DFT-r2SCAN run on reidite (zirconium silicate), zinc-for-silicon substitution, 1/8 substitution finished: unit cell dimension a = 4.777 angstrom, unit cell dimension c = 10.54 angstrom, average distance from the dopant site to its 4 nearest neighbors = 1.886 angstrom, relative change in volume per atom = 1.700 %
DFT-PBEsol run on Cr₂Se₃ (chromium(III) selenide) (space group P-31c, trigonal) finished: unit cell dimension a = 6.235 angstrom, unit cell dimension c = 11.46 angstrom